trigonal Al3Ni2 (space group P-3m1), D5_13, shear on the (10-11) plane in the [-12-10] direction, remaining stresses relaxed to zero
functional: RPBE
remark: the same calculation in r2SCAN missed its lab check; the indices depend on the axes' setting, which may be turned 180° about c from the usual one
ideal shear strength (first maximum of the true stress): 14.2 GPa

cubic RuSi (space group Pm-3m), under (110)[001] shear, all other stress components relaxed
functional: r²SCAN
remark: this method missed its lab check; in r2SCAN an instability sets in before the peak
ideal shear strength (first maximum of the true stress): 17.1 GPa
ratio of ideal shear strength to shear modulus: 0.227

InP (space group F-43m), ordered substitutional alloy with Bi occupying 1/8 of the P sites, electrically neutral F-43m cell of In8P7Bi, shear loading along [11-2] on (111), fully relaxed apart from the imposed shear
functional: HSE06 on r2SCAN geometries
remark: not checked against measurements; a rough estimate, from a coarse k-mesh; earlier instabilities weren't tested
ideal shear strength (estimated at the r2SCAN peak strain): 3.96 GPa

Mo5Si3 (space group I4/mcm), W5Si3-type structure, in shear on (110) along [1-11], other stresses relaxed
functional: GGA-PBEsol
remark: the same calculation in r2SCAN missed its lab check
ideal shear strength (first maximum of the true stress): 19.5 GPa

HfO2 (space group Pca21), polar orthorhombic structure, axes b < c < a, in shear on (001) along [100], other stresses relaxed
functional: RPBE
remark: the same calculation in r2SCAN missed its lab check; the functionals may not fail in the same way
ideal shear strength (first maximum of the true stress): 1.91 GPa

cubic NiSi2 (space group Fm-3m), fluorite, sheared on the (001) plane in the [110] direction, all other stresses relaxed to zero
functional: r²SCAN
remark: this method missed its lab check; in r2SCAN an instability sets in before the peak; the crystal gives way abruptly
ideal shear strength (first maximum of the true stress): 21.1 GPa

BN (space group P63mc), wurtzite structure, in shear on (10-10) along [-12-10], other stresses relaxed
functional: RPBE
remark: the same calculation in r2SCAN missed its lab check
ideal shear strength (first maximum of the true stress): 66.6 GPa

CdSe (space group F-43m), in shear on (111) along [1-10], other stresses relaxed
functional: r²SCAN
remark: this method missed its lab check
ideal shear strength (first maximum of the true stress): 2.15 GPa
ratio of ideal shear strength to shear modulus: 0.199

cubic ZrN (space group Fm-3m), (110)[1-10] shear at a constant hydrostatic pressure of 8 GPa, other stress components relaxed, stress and strain relative to the hydrostatic state
functional: r²SCAN
remark: not checked against measurements; in r2SCAN an instability sets in before the peak
ideal shear strength (first maximum of the true stress): 31.6 GPa
engineering shear strain γ_m corresponding to the stress maximum: 21 %

orthorhombic ZrO2 (space group Pca21), polar orthorhombic phase (b < c < a), resolved shear on (001) in [010], other stresses zero
functional: GGA-PBEsol
remark: the same calculation in r2SCAN missed its lab check
ideal shear strength (first maximum of the true stress): 7.09 GPa

cubic In2O3 (space group Ia-3), C-type structure, [100] shear on the (011) plane, all other stress components zero
functional: HSE06 on r2SCAN geometries
remark: the same calculation in r2SCAN missed its lab check; earlier instabilities weren't tested
ideal shear strength (estimated at the r2SCAN peak strain): 12.2 GPa

cubic GaP (space group F-43m), under (111)[1-10] shear, all other stress components relaxed
functional: r²SCAN
remark: this method missed its lab check
ideal shear strength (first maximum of the true stress): 9.54 GPa
ratio of ideal shear strength to shear modulus: 0.200

rhombohedral GeTe (space group R3m), polar rhombohedral phase, resolved shear on (01-1-1) in [10-11], other stresses zero
functional: HSE06 on r2SCAN geometries
remark: the same calculation in r2SCAN missed its lab check; the functionals may not fail in the same way
ideal shear strength (estimated at the r2SCAN peak strain): 1.04 GPa

tetragonal Ti2N (space group P42/mnm), anti-rutile-type structure, in shear on (010) along [001], other stresses relaxed
functional: GGA-PBEsol
remark: the same calculation in r2SCAN missed its lab check
ideal shear strength (first maximum of the true stress): 21.1 GPa

orthorhombic Al3Ni (space group Pnma), cementite-type structure, axes c < a < b, in shear on (010) along [100], other stresses relaxed
functional: RPBE
remark: the same calculation in r2SCAN missed its lab check
ideal shear strength (first maximum of the true stress): 9.23 GPa

cubic ZnTe (space group F-43m), under (111)[11-2] shear, all other stress components relaxed
functional: HSE06 on r2SCAN geometries
remark: the same calculation in r2SCAN missed its lab check; a rough estimate, from a coarse k-mesh; another distortion may set in much earlier
ideal shear strength (estimated at the r2SCAN peak strain): 4.16 GPa

hexagonal SiC (space group P63mc), 6H phase, sheared along [-12-10] on (10-10), remaining stresses zero
functional: RPBE
remark: the same calculation in r2SCAN missed its lab check
ideal shear strength (first maximum of the true stress): 33.2 GPa

RhAl (space group Pm-3m), in shear on (110) along [1-11], other stresses relaxed
functional: r²SCAN
remark: this method missed its lab check
ideal shear strength (first maximum of the true stress): 14.3 GPa
ratio of ideal shear strength to shear modulus: 0.122